Relaxed structures from a DFT study of these cases:
- an O vacancy with added NH near the interface of monoclinic HfO2(001) on amorphous SiO2
- an O vacancy near the interface of monoclinic HfO2(001) on amorphous SiO2

They can include metastable forms and reference structures, such as a clean host or a free molecule. Learned potentials proposed many of the starting structures, and made any amorphous part.

A periodic cell (HHf50NO177Si39, charge +1, net moment 1 μB), relaxed in r2SCAN:
268
Lattice="11.4649 0 0 0.1224 11.5557 0 0 0 26.6217" pbc="T T T"
O 10.484 1.854 0.113
O 0.53 4.091 0.053
O 2.883 8.643 0.099
O 7.937 8.851 0.122
O 3.443 11.329 0.092
O 1.162 6.744 0.199
O 6.152 4.164 0.296
O 2.785 2.304 0.508
O 9.645 5.315 0.532
O 0.592 9.323 0.507
O 7.457 0.264 0.628
Hf 5.684 11.417 0.669
O 5.452 7.017 0.783
Hf 3.539 6.784 0.969
Hf 10 9.028 0.978
Hf 0.781 2.244 1.219
Hf 7.757 4.505 1.237
Hf 9.127 0.798 1.407
Hf 4.724 3.195 1.362
Hf 0.132 5.596 1.577
Hf 2.407 10.107 1.551
Hf 6.822 8.007 1.683
O 1.192 0.324 1.784
O 8.306 2.7 1.814
O 3.613 4.894 1.759
O 5.849 9.746 1.896
O 10.636 7.37 2.012
O 5.474 1.461 2.353
O 10.133 10.702 2.415
O 0.914 3.786 2.542
O 7.751 6.179 2.466
O 3.293 8.371 2.583
O 10.817 1.759 2.743
O 8.615 8.684 2.74
O 6.296 4.039 2.819
O 1.69 6.289 2.811
O 3.85 10.976 2.796
O 3.544 2.856 3.235
O 10.332 5.129 3.238
O 8.144 0.569 3.301
O 1.24 9.742 3.274
O 5.898 7.598 3.514
Hf 0.209 0.009 3.654
Hf 7.139 2.308 3.678
Hf 2.626 4.625 3.687
Hf 9.498 6.981 3.713
Hf 4.838 9.362 3.755
Hf 3.973 1.063 4.029
Hf 10.861 3.363 4.147
Hf 1.775 7.944 4.128
Hf 8.67 10.314 4.108
Hf 6.324 5.699 4.166
O 1.937 0.787 4.421
O 8.853 3.053 4.504
O 4.324 5.412 4.473
O 6.659 10.042 4.473
O 11.23 7.565 4.581
O 5.868 1.318 5.041
O 1.31 3.64 5.097
O 8.222 5.935 5.121
O 10.552 10.554 5.073
O 3.651 8.251 5.177
O 11.14 1.47 5.338
O 6.594 3.783 5.381
O 2.063 6.088 5.409
O 8.954 8.394 5.399
O 4.375 10.724 5.374
O 3.596 2.04 5.918
O 1.368 8.991 5.928
O 10.499 4.389 5.966
O 8.284 11.295 5.964
O 5.965 6.593 6.073
Hf 1.59 1.737 6.277
Hf 8.479 4.062 6.332
Hf 10.858 8.638 6.349
Hf 6.284 10.962 6.308
Hf 3.934 6.366 6.366
Hf 9.909 0.424 6.725
Hf 5.324 2.74 6.709
Hf 0.777 5.08 6.764
Hf 7.702 7.361 6.795
Hf 3.11 9.656 6.757
O 8.963 2.232 7.131
O 4.349 4.516 7.114
O 6.721 9.137 7.132
O 2.144 11.448 7.071
O 11.327 6.88 7.253
O 6.216 1.044 7.678
O 1.646 3.371 7.7
O 10.888 10.281 7.692
O 8.589 5.667 7.77
O 4.021 7.959 7.794
O 0.104 1.3 7.926
O 7.019 3.636 7.977
O 2.452 5.933 8.026
O 4.783 10.515 7.977
O 9.357 8.214 8.083
O 1.996 9.286 8.525
O 8.869 0.099 8.604
O 4.285 2.416 8.567
O 11.161 4.742 8.617
O 6.695 7.064 8.708
Hf 7.897 1.881 8.901
Hf 3.328 4.208 8.935
Hf 1.067 11.099 8.878
Hf 5.687 8.823 8.981
Hf 10.245 6.534 9.069
Hf 4.708 0.579 9.311
Hf 0.123 2.909 9.32
Hf 7.126 5.214 9.4
Hf 2.549 7.548 9.436
Hf 9.399 9.834 9.423
O 2.691 0.225 9.705
O 9.614 2.495 9.847
O 5.113 4.921 9.782
O 7.402 9.584 9.78
O 0.555 7.11 9.972
O 6.606 0.822 10.28
O 2.008 3.135 10.272
O 11.285 10.099 10.31
O 8.983 5.415 10.389
O 4.454 7.733 10.417
O 0.372 1.013 10.471
O 7.323 3.307 10.526
O 2.845 5.567 10.601
O 5.112 10.205 10.606
O 9.726 7.955 10.798
O 4.316 1.551 11.113
O 2.185 8.822 11.109
O 11.25 3.867 11.232
O 9.039 10.844 11.315
Hf 2.275 1.319 11.429
O 6.752 6.107 11.499
Hf 9.207 3.673 11.576
Hf 4.759 5.88 11.58
Hf 0.2 8.235 11.69
Hf 7.054 10.464 11.669
Hf 6.14 2.191 11.805
Hf 10.658 0.099 11.9
Hf 1.537 4.588 11.987
Hf 3.879 9.349 12.023
O 5.062 3.889 12.401
Hf 8.411 7.031 12.388
O 7.447 8.737 12.419
O 1.54 6.821 12.539
O 2.863 11.103 12.458
O 9.663 1.754 12.769
O 2.572 2.923 12.795
O 0.245 10.045 12.82
O 7.242 0.689 12.898
O 0.841 0.82 12.936
O 7.622 3.106 13.045
O 4.11 7.526 12.991
O 9.391 5.014 13.063
O 5.386 10.587 13.14
O 3.311 5.246 13.237
O 10.544 7.153 13.187
Si 4.001 3.268 13.506
Si 1.557 10.882 13.52
O 4.838 1.724 13.598
Si 8.274 1.745 13.648
O 0.487 4.796 13.631
Si 2.778 6.744 13.591
Si 10.628 5.641 13.936
O 2.3 9.321 13.914
Si 5.041 0.192 14.26
O 8.064 6.886 14.361
N 10.229 11.098 14.701
O 3.945 3.595 15.044
O 2.351 7.11 15.112
O 1.403 11.333 15.126
O 3.884 11.369 15.125
H 10.446 0.389 15.166
O 8.25 1.728 15.276
Si 1.805 8.63 15.339
O 6.184 0.294 15.382
O 10.47 5.458 15.536
O 0.199 8.758 15.479
O 9.03 8.936 15.674
Si 8.18 7.551 15.812
Si 10.402 9.739 15.834
Si 2.673 11.048 16.116
Si 6.927 1.433 16.242
O 6.044 2.788 16.428
O 6.719 7.86 16.398
Si 4.635 3.606 16.489
O 2.548 9.468 16.509
O 4.795 5.167 16.846
O 8.875 6.692 17.021
Si 10.223 5.813 17.098
O 10.569 10.321 17.329
O 2.685 0.364 17.424
O 3.541 2.917 17.441
O 11.499 6.674 17.633
O 4.514 7.74 17.619
O 7.229 0.811 17.697
Si 6.023 8.352 17.759
O 6.282 9.946 17.815
Si 4.136 6.185 17.93
O 2.546 5.992 18.023
O 10.063 4.587 18.183
Si 2.947 1.699 18.293
Si 7.114 11.057 18.663
Si 1.165 6.372 18.764
O 1.5 2.072 18.865
Si 10.233 10.583 18.895
O 8.617 10.613 19.105
O 6.574 7.763 19.178
O 10.851 0.406 19.303
O 4.845 5.77 19.32
O 4.055 1.391 19.396
Si 10.687 4.364 19.702
O 0.639 5.155 19.694
O 1.405 7.681 19.66
O 10.868 9.402 19.802
Si 0.377 1.536 19.904
O 6.161 11.319 19.948
O 10.906 2.826 20.14
Si 6.066 6.512 20.072
O 7.308 5.52 20.298
O 1.912 10.111 20.444
Si 0.801 8.921 20.475
Si 4.888 0.715 20.59
O 9.738 4.954 20.872
O 1.189 0.969 21.208
O 5.766 1.834 21.335
O 3.737 0.01 21.527
Si 8.273 5.065 21.514
O 5.449 6.907 21.528
Si 2.255 11.233 21.577
O 5.175 4.266 21.964
O 0.549 8.521 22.029
O 7.699 3.633 22.086
Si 6.19 3.045 22.29
Si 5.008 5.758 22.583
O 8.262 6.213 22.682
O 1.778 10.604 23.017
O 3.52 5.884 23.135
Si 0.777 9.348 23.402
O 6 2.44 23.795
O 5.983 5.837 23.874
Si 7.378 6.608 23.997
O 10.817 9.841 23.964
O 10.112 0.714 24.338
O 7.102 8.17 24.269
O 11.22 2.996 24.418
O 1.707 4.669 24.361
O 8.297 10.399 24.501
O 3.503 1.425 24.573
Si 3.213 5.176 24.568
O 1.353 8.404 24.585
O 10.713 5.518 24.759
Si 9.82 10.77 24.809
Si 4.794 2.418 24.854
O 4.145 3.886 24.908
Si 0.326 4.367 25.064
Si 11.077 1.625 25.21
O 8.142 6.026 25.311
Si 7.278 9.416 25.299
O 1.113 1.081 25.683
O 3.446 6.196 25.744
O 5.948 10.209 25.714
Si 9.684 6.227 25.776
Si 2.751 1.096 25.972
O 10.132 7.74 26.006
Si 1.384 8.225 26.186
O 5.223 1.829 26.329
O 9.978 10.778 26.432

A periodic cell (HHf50NO177Si39, charge +2), relaxed in r2SCAN:
268
Lattice="11.4649 0 0 0.1224 11.5557 0 0 0 26.6217" pbc="T T T"
O 0.541 4.087 0.033
O 10.488 1.851 0.085
O 2.906 8.646 0.118
O 7.951 8.866 0.114
O 3.456 11.329 0.087
O 1.19 6.734 0.215
O 6.144 4.162 0.28
O 2.794 2.304 0.503
O 9.654 5.299 0.53
O 0.605 9.314 0.531
O 7.462 0.268 0.607
Hf 5.689 11.418 0.652
O 5.483 7.005 0.762
Hf 3.571 6.779 0.949
Hf 10.01 9.023 0.969
Hf 0.785 2.238 1.196
Hf 7.755 4.503 1.214
Hf 4.724 3.192 1.349
Hf 9.134 0.796 1.383
Hf 0.139 5.583 1.565
Hf 2.421 10.11 1.552
Hf 6.837 8.01 1.666
O 1.198 0.32 1.775
O 8.307 2.698 1.798
O 3.615 4.895 1.75
O 5.852 9.742 1.88
O 10.643 7.36 2.006
O 5.479 1.459 2.341
O 10.139 10.701 2.405
O 0.921 3.777 2.526
O 7.76 6.175 2.451
O 3.301 8.358 2.585
O 10.817 1.756 2.721
O 8.626 8.68 2.728
O 6.302 4.037 2.803
O 1.68 6.277 2.82
O 3.861 10.973 2.789
O 3.554 2.854 3.229
O 10.333 5.117 3.227
O 8.145 0.562 3.278
O 1.254 9.741 3.28
O 5.909 7.594 3.499
Hf 0.212 0.004 3.636
Hf 7.143 2.299 3.651
Hf 2.63 4.62 3.672
Hf 9.504 6.97 3.694
Hf 4.845 9.352 3.737
Hf 3.979 1.059 4.012
Hf 10.866 3.354 4.122
Hf 6.33 5.694 4.142
Hf 1.78 7.933 4.114
Hf 8.679 10.312 4.087
O 1.941 0.792 4.401
O 8.858 3.032 4.499
O 4.33 5.411 4.458
O 6.668 10.037 4.457
O 11.234 7.553 4.576
O 5.872 1.312 5.029
O 1.311 3.63 5.083
O 8.224 5.926 5.106
O 10.557 10.543 5.062
O 3.657 8.241 5.168
O 11.141 1.46 5.32
O 6.598 3.777 5.366
O 2.068 6.075 5.405
O 8.957 8.388 5.387
O 4.378 10.713 5.358
O 3.601 2.025 5.915
O 10.502 4.39 5.944
O 1.374 8.966 5.929
O 8.288 11.307 5.943
O 5.969 6.586 6.058
Hf 1.593 1.729 6.251
Hf 8.486 4.051 6.306
Hf 3.941 6.358 6.344
Hf 10.862 8.627 6.329
Hf 6.289 10.962 6.277
Hf 9.914 0.417 6.703
Hf 5.329 2.739 6.686
Hf 0.779 5.065 6.738
Hf 3.118 9.643 6.732
Hf 7.706 7.355 6.764
O 2.127 11.424 7.033
O 4.343 4.509 7.097
O 6.726 9.133 7.109
O 8.994 2.24 7.151
O 11.334 6.868 7.253
O 6.223 1.042 7.666
O 1.645 3.364 7.683
O 8.589 5.663 7.747
O 10.886 10.274 7.676
O 4.022 7.946 7.781
O 0.104 1.291 7.908
O 7.027 3.627 7.959
O 2.444 5.92 8.024
O 4.786 10.512 7.95
O 9.361 8.202 8.075
O 2.006 9.274 8.527
O 8.862 0.086 8.586
O 4.301 2.425 8.557
O 11.136 4.712 8.593
O 6.701 7.061 8.69
Hf 1.077 11.085 8.839
Hf 7.898 1.869 8.888
Hf 3.32 4.198 8.913
Hf 5.694 8.819 8.939
Hf 10.242 6.512 9.036
Hf 4.716 0.578 9.268
Hf 0.107 2.89 9.293
Hf 7.132 5.205 9.357
Hf 2.542 7.525 9.413
Hf 9.396 9.825 9.394
O 2.698 0.261 9.632
O 5.116 4.933 9.748
O 7.4 9.589 9.754
O 9.609 2.406 9.918
O 0.541 7.057 9.99
O 1.979 3.136 10.242
O 6.604 0.823 10.274
O 11.286 10.086 10.288
O 0.399 1.004 10.437
O 8.988 5.371 10.35
O 4.452 7.739 10.395
O 7.308 3.315 10.514
O 2.852 5.552 10.611
O 5.11 10.207 10.573
O 9.708 7.944 10.808
O 4.311 1.543 11.084
O 2.167 8.742 11.119
O 11.221 3.845 11.223
O 9.026 10.835 11.304
Hf 2.291 1.32 11.382
Hf 4.79 5.871 11.536
O 6.774 6.114 11.481
Hf 9.174 3.688 11.555
Hf 7.026 10.474 11.63
Hf 0.192 8.194 11.684
Hf 10.654 0.115 11.804
Hf 6.117 2.192 11.795
Hf 1.494 4.583 11.964
Hf 3.902 9.298 11.956
O 2.768 11.001 12.271
O 5.076 3.913 12.388
Hf 8.409 7.078 12.374
O 7.353 8.742 12.389
O 1.557 6.781 12.596
O 2.55 2.935 12.74
O 0.139 10.041 12.829
O 7.151 0.64 12.912
O 0.861 0.786 12.932
O 9.653 1.554 12.917
O 7.66 3.039 13.028
O 9.325 5.047 13.041
O 4.13 7.48 12.96
O 5.246 10.596 13.149
O 10.567 7.135 13.176
O 3.324 5.177 13.274
Si 1.522 10.816 13.383
O 4.806 1.781 13.543
Si 3.944 3.374 13.484
O 0.432 4.757 13.615
Si 2.827 6.694 13.591
Si 8.216 1.655 13.67
Si 10.585 5.618 13.925
O 2.27 9.345 13.917
Si 4.858 0.255 14.199
O 8.169 7.063 14.363
O 3.362 0.034 14.84
O 3.843 3.505 15.059
O 2.519 7.114 15.127
O 1.153 11.239 15.156
O 8.077 1.563 15.286
Si 1.933 8.6 15.359
O 5.826 0.299 15.485
O 10.381 5.397 15.517
N 11.192 11.197 15.453
O 0.354 8.631 15.646
O 9.227 9.172 15.563
Si 8.332 7.785 15.779
H 10.868 0.527 15.903
Si 10.652 9.652 16.132
Si 2.624 11.113 16.103
Si 6.751 1.383 16.269
O 5.967 2.796 16.444
O 6.881 8.091 16.387
Si 4.564 3.62 16.484
O 2.68 9.543 16.461
O 4.741 5.194 16.755
O 9.057 6.948 16.983
Si 10.245 5.855 17.067
O 2.652 0.473 17.347
O 3.488 3.011 17.513
O 0.153 6.581 17.523
O 4.612 7.739 17.542
O 7.112 0.806 17.727
O 10.572 9.856 17.709
Si 6.089 8.398 17.751
Si 4.198 6.206 17.905
O 6.19 9.995 17.899
O 2.617 6.084 18.125
O 9.988 4.69 18.199
Si 2.906 1.762 18.32
Si 7.034 11.088 18.745
Si 1.172 6.378 18.764
O 1.439 2.055 18.868
O 6.65 7.771 19.146
Si 10.152 10.516 19.129
O 4.971 5.75 19.242
O 8.538 10.657 19.195
O 10.801 0.382 19.256
O 4.01 1.362 19.383
O 1.214 7.734 19.621
Si 10.659 4.394 19.691
O 0.639 5.14 19.663
Si 0.296 1.528 19.896
Si 6.134 6.525 20.049
O 6.101 11.334 20.04
O 10.826 2.828 20.063
O 10.73 9.496 20.234
O 7.375 5.551 20.31
O 1.857 10.102 20.486
Si 4.819 0.745 20.633
Si 0.743 8.912 20.595
O 9.778 4.965 20.917
O 1.089 0.967 21.209
O 5.692 1.887 21.335
Si 8.303 5.07 21.544
O 5.456 6.93 21.476
O 3.65 0.066 21.557
Si 2.178 11.25 21.603
O 5.191 4.313 21.946
O 7.703 3.635 22.077
O 0.666 8.411 22.127
Si 6.182 3.079 22.287
Si 5.014 5.803 22.559
O 8.287 6.207 22.716
O 1.716 10.63 23.048
O 3.523 5.917 23.109
Si 0.786 9.326 23.453
O 6.004 2.468 23.789
O 5.977 5.883 23.858
Si 7.385 6.62 24.013
O 10.796 9.782 23.968
O 10.159 0.687 24.309
O 1.701 4.712 24.338
O 7.132 8.186 24.263
O 11.252 2.986 24.392
Si 3.214 5.2 24.54
O 8.298 10.429 24.498
O 3.508 1.431 24.561
O 1.386 8.414 24.633
O 10.693 5.498 24.748
Si 4.792 2.434 24.841
Si 9.832 10.76 24.799
O 4.132 3.899 24.877
Si 0.332 4.366 25.043
Si 11.098 1.617 25.188
O 8.127 6.028 25.338
Si 7.29 9.433 25.291
O 1.128 1.08 25.685
O 3.463 6.211 25.722
O 5.949 10.21 25.702
Si 9.682 6.213 25.777
Si 2.767 1.097 25.965
O 10.142 7.722 26.012
Si 1.407 8.22 26.221
O 5.221 1.836 26.315
O 9.995 10.773 26.422

A periodic cell (HHf50NO177Si39, charge +3, net moment 1 μB), relaxed in r2SCAN:
268
Lattice="11.4649 0 0 0.1224 11.5557 0 0 0 26.6217" pbc="T T T"
O 0.54 4.083 0.043
O 10.51 1.834 0.068
O 2.923 8.648 0.103
O 7.944 8.845 0.121
O 3.5 11.332 0.13
O 6.004 4.153 0.165
O 1.234 6.729 0.231
O 2.782 2.279 0.517
O 0.605 9.296 0.498
O 7.435 0.286 0.618
O 9.627 5.265 0.576
Hf 5.683 11.358 0.683
O 5.564 6.801 0.815
Hf 3.597 6.768 0.922
Hf 10.01 9.003 0.959
Hf 0.762 2.234 1.213
Hf 7.721 4.533 1.181
Hf 9.134 0.785 1.364
Hf 4.582 3.154 1.45
Hf 0.144 5.587 1.581
Hf 2.405 10.085 1.564
O 8.266 2.744 1.719
Hf 6.852 7.973 1.68
O 1.192 0.312 1.778
O 3.545 4.898 1.752
O 5.821 9.683 1.85
O 10.642 7.357 2.012
O 5.42 1.434 2.365
O 10.116 10.691 2.397
O 0.903 3.763 2.543
O 7.778 6.128 2.467
O 3.291 8.324 2.573
O 10.786 1.75 2.714
O 6.247 4.041 2.737
O 8.608 8.658 2.718
O 3.851 10.937 2.803
O 1.633 6.267 2.873
O 8.136 0.588 3.256
O 3.499 2.842 3.251
O 10.349 5.128 3.255
O 1.242 9.73 3.281
O 5.916 7.583 3.498
Hf 0.199 0.001 3.644
Hf 7.115 2.305 3.644
Hf 2.58 4.633 3.727
Hf 9.505 6.967 3.715
Hf 4.828 9.328 3.753
Hf 3.957 1.026 4.043
Hf 10.841 3.353 4.141
Hf 1.762 7.931 4.141
Hf 8.661 10.316 4.078
Hf 6.308 5.68 4.158
O 1.922 0.773 4.418
O 6.644 10.055 4.428
O 8.827 3.057 4.467
O 4.307 5.404 4.459
O 11.223 7.562 4.591
O 5.86 1.323 5.02
O 1.288 3.632 5.109
O 8.211 5.931 5.115
O 10.544 10.545 5.054
O 3.644 8.247 5.169
O 11.131 1.468 5.322
O 6.575 3.786 5.341
O 2.055 6.069 5.436
O 8.937 8.394 5.373
O 4.365 10.716 5.363
O 3.583 2.028 5.915
O 8.275 11.306 5.912
O 10.48 4.378 5.968
O 5.95 6.583 6.049
O 1.364 8.959 5.965
Hf 1.575 1.735 6.275
Hf 8.462 4.067 6.321
Hf 10.837 8.629 6.347
Hf 6.281 10.963 6.283
Hf 3.927 6.361 6.369
Hf 9.895 0.423 6.699
Hf 5.313 2.747 6.691
Hf 0.75 5.064 6.785
Hf 7.693 7.351 6.772
Hf 3.108 9.654 6.756
O 8.963 2.246 7.12
O 4.342 4.525 7.121
O 6.695 9.124 7.091
O 2.116 11.434 7.053
O 11.315 6.867 7.262
O 6.208 1.051 7.645
O 1.638 3.36 7.711
O 10.881 10.283 7.678
O 8.563 5.66 7.768
O 3.989 7.952 7.777
O 0.086 1.302 7.938
O 4.776 10.522 7.941
O 6.998 3.637 7.968
O 9.339 8.207 8.033
O 2.431 5.921 8.053
O 8.818 0.094 8.513
O 4.285 2.434 8.536
O 2.022 9.306 8.601
O 11.149 4.722 8.653
O 6.651 7.047 8.687
Hf 7.906 1.886 8.884
Hf 3.319 4.195 8.946
Hf 5.658 8.812 8.934
Hf 1.077 11.123 8.87
Hf 10.226 6.535 9.072
Hf 4.71 0.603 9.265
Hf 9.368 9.844 9.348
Hf 0.149 2.892 9.355
Hf 7.09 5.214 9.405
Hf 2.467 7.51 9.44
O 2.709 0.258 9.65
O 7.386 9.565 9.715
O 5.069 4.916 9.849
O 9.631 2.421 9.901
O 0.49 7.145 9.993
O 6.587 0.86 10.242
O 2.034 3.139 10.285
O 11.26 10.121 10.28
O 8.956 5.403 10.396
O 4.375 7.75 10.415
O 0.463 0.998 10.511
O 7.324 3.321 10.513
O 5.147 10.235 10.523
O 2.776 5.595 10.642
O 9.634 7.976 10.735
O 4.321 1.609 11.076
O 8.965 11.003 11.121
O 2.075 8.812 11.203
O 11.27 3.806 11.295
Hf 2.334 1.19 11.496
O 6.698 6.129 11.515
Hf 9.214 3.687 11.575
Hf 4.704 5.927 11.622
Hf 7.064 10.504 11.585
Hf 11.46 8.394 11.72
Hf 10.586 0.124 11.8
Hf 6.123 2.236 11.769
Hf 3.949 9.466 11.95
Hf 1.606 4.502 11.976
O 3.002 11.092 12.316
Hf 8.355 7.063 12.381
O 7.495 8.8 12.382
O 4.971 3.866 12.491
O 1.53 7.293 12.625
O 10.925 10.017 12.828
O 7.195 0.725 12.861
O 9.641 1.682 12.865
O 2.537 2.865 12.86
O 7.61 3.139 13.033
O 0.742 0.702 13.092
O 9.435 4.992 13.064
O 4.118 7.723 13.061
O 5.457 10.527 13.094
O 3.218 5.459 13.203
O 10.442 7.215 13.185
O 0.594 5.138 13.53
O 4.77 1.593 13.623
Si 8.212 1.768 13.646
Si 3.997 3.082 13.565
Si 2.786 6.958 13.635
Si 10.615 5.717 13.92
O 1.62 9.78 14.244
Si 5.035 0.056 14.267
O 8.019 6.874 14.344
Si 0.934 11.269 14.353
O 3.876 3.573 15.049
N 10.766 11.019 15.045
H 10.025 0.274 15.122
O 2.377 7.403 15.133
O 3.914 11.034 15.083
O 8.211 1.675 15.269
O 6.153 0.251 15.394
O 10.489 5.414 15.504
Si 1.639 8.785 15.554
O 8.933 9.023 15.551
O 1.511 0.404 15.66
Si 8.165 7.576 15.775
O 11.54 8.582 15.896
Si 10.316 9.616 16.059
Si 6.88 1.407 16.251
Si 2.897 11.145 16.325
O 5.99 2.762 16.391
O 6.726 7.83 16.417
Si 4.603 3.629 16.489
O 2.405 9.633 16.704
O 4.789 5.201 16.776
O 9.001 6.811 16.955
Si 10.275 5.819 17.071
O 3.538 3.004 17.515
O 10.253 10.274 17.498
O 3.409 0.368 17.56
O 0.137 6.586 17.591
O 7.215 0.809 17.704
O 4.547 7.755 17.669
Si 6.064 8.348 17.788
O 6.33 9.935 17.825
Si 4.203 6.183 17.94
O 2.623 5.998 18.105
O 10.045 4.64 18.193
Si 3.083 1.736 18.392
O 1.507 1.743 18.702
Si 7.033 11.096 18.712
Si 1.21 6.358 18.781
Si 10.076 10.572 19.09
O 6.659 7.751 19.183
O 4.995 5.708 19.264
O 8.477 10.69 19.347
O 10.772 0.361 19.394
O 1.345 7.704 19.643
O 3.993 1.754 19.703
Si 10.72 4.365 19.687
O 0.675 5.147 19.705
Si 0.389 1.469 19.853
O 10.754 9.367 19.925
O 5.951 11.397 19.865
O 10.995 2.815 20.007
Si 6.165 6.485 20.062
O 7.418 5.525 20.337
Si 0.74 8.904 20.509
O 1.822 10.119 20.459
Si 4.824 0.794 20.697
O 9.814 4.888 20.924
O 1.179 0.993 21.205
O 5.831 1.714 21.546
O 5.498 6.874 21.498
Si 8.349 5.029 21.561
Si 2.2 11.232 21.59
O 3.802 11.551 21.556
O 5.225 4.228 21.942
O 7.756 3.598 22.107
O 0.554 8.47 22.063
Si 6.249 3.035 22.346
Si 5.032 5.727 22.538
O 8.314 6.143 22.771
O 1.723 10.605 23.034
O 3.531 5.885 23.054
Si 0.77 9.316 23.42
O 6.069 2.576 23.905
O 5.968 5.807 23.865
Si 7.369 6.554 24.035
O 10.807 9.776 24.008
O 10.152 0.683 24.312
O 7.127 8.124 24.294
O 11.36 2.95 24.385
O 1.632 4.888 24.355
Si 3.18 5.253 24.505
O 8.294 10.393 24.495
O 3.626 1.385 24.647
O 1.38 8.378 24.596
O 4.002 3.892 24.84
O 10.593 5.405 24.768
Si 9.821 10.755 24.799
Si 4.807 2.514 24.879
Si 0.32 4.363 25.052
Si 11.133 1.588 25.172
Si 7.287 9.398 25.288
O 8.062 5.966 25.413
O 1.154 1.014 25.664
O 3.522 6.253 25.683
O 5.953 10.188 25.713
Si 9.637 6.162 25.808
Si 2.771 1.064 25.982
O 10.118 7.664 26.026
Si 1.427 8.207 26.19
O 5.288 2.006 26.389
O 9.964 10.775 26.431
